Calculated properties

PBEsol predicts that PbGe₇ in #121 has a formation energy of 0.10 eV per atom.

HSE06 gives Cd3Sb2S4Te2 in R-3m (remark: doubtful: it includes the strain energy of another functional's geometry) a formation energy of -0.41 eV per atom.

r2SCAN+D3(BJ) predicts that GaYNa₂S₄ in #82 (remark: doubtful: it relaxed to a cell whose proportions differ from the given one's by over 8%) has a formation energy of -1.54 eV per atom.

r2SCAN+D3(BJ)-ATM gives PdNa₂O₃ in #12 a formation energy of -1.29 eV per atom.

PET-MAD-S 1.6 (machine-learned potential) predicts that Al₂GaInSb₄ in #25 has a formation energy of -0.24 eV per atom.

LDA predicts that Al₂V₆C in #71 (remark: doubtful: it includes the strain energy of another functional's geometry) has a formation energy of -0.28 eV per atom.

PET-OMat-S (machine-learned potential) gives Ga₂Au₃ in #164 a formation energy of -0.18 eV per atom.

r2SCAN predicts that CdZnSr₄ in #65 has a formation energy of -0.18 eV per atom.

HSE06 gives Ga₂Sr₃Se₆ in #139 a formation energy of -1.36 eV per atom.

HSE06+D3(BJ) predicts that MoVS₄ in #6 has a formation energy of -1.05 eV per atom.

PBEsol predicts that GaIn₃As₃Sb in #6 has a formation energy of -0.15 eV per atom.

r2SCAN gives LaWO4 in Cmmm a formation energy of -2.68 eV per atom.

LDA gives GaAl3B2Sb6 in P3m1 (remark: doubtful: it includes the strain energy of another functional's geometry) a formation energy of 0.18 eV per atom.

PET-OMat-S (machine-learned potential) predicts that AgPdHfSi₂ in #119 has a formation energy of -0.40 eV per atom.

LDA predicts that GaNi₄As₃ in #187 (remark: doubtful: it includes the strain energy of another functional's geometry) has a formation energy of -0.35 eV per atom.

r2SCAN gives Mn₂AuLa in #160 (remark: not the ground state) a formation energy of -0.23 eV per atom.

PBEsol predicts that Sr2TlTaO6 in Fm-3m has a formation energy of -2.42 eV per atom.

r2SCAN+SOC predicts that SnGe₁₂Si₃ in #156 (remark: doubtful: it includes the strain energy of another functional's geometry) has a formation energy of 0.04 eV per atom.

r2SCAN predicts that Mg₃Cd₃Se₅Te in #156 has a formation energy of -1.05 eV per atom.

HSE06 predicts that CdInGaTe4 in I-4 has a formation energy of -0.50 eV per atom.

LDA gives Sn₃InC₃N in #6 (remark: doubtful: it includes the strain energy of another functional's geometry) a formation energy of 0.54 eV per atom.

PBEsol gives CaCsBrCl₂ in #127 a formation energy of -2.28 eV per atom.

LAK gives Mo2Sn2PtS10 in P-3m1 (remark: doubtful: it includes the strain energy of another functional's geometry) a formation energy of -0.50 eV per atom.

r2SCAN predicts that AlAuTe₂ in #122 has a formation energy of -0.35 eV per atom.

LDA gives CaMgTl2I6 in Pm (remark: doubtful: it includes the strain energy of another functional's geometry) a formation energy of -1.31 eV per atom.

AM05 predicts that W₃Ta₂Mo in #38 (remark: doubtful: it includes the strain energy of another functional's geometry) has a formation energy of -0.11 eV per atom.

HSE06 gives CuAuLa₂ in #225 a formation energy of -0.47 eV per atom.

MACE-MPA-0 (machine-learned potential) gives Al₄AuMg in #12 a formation energy of -0.09 eV per atom.

LDA gives Al₂Ru₃Nb in #65 (remark: doubtful: it includes the strain energy of another functional's geometry) a formation energy of -0.62 eV per atom.

HSE06 gives SnGe8Si3 in P3m1 a formation energy of 0.06 eV per atom.

PET-OMat-S (machine-learned potential) gives In₂NP in #160 a formation energy of 0.06 eV per atom.

LDA gives BiAg₅Ba₂Se₅S in #8 (remark: doubtful: it includes the strain energy of another functional's geometry) a formation energy of -0.68 eV per atom.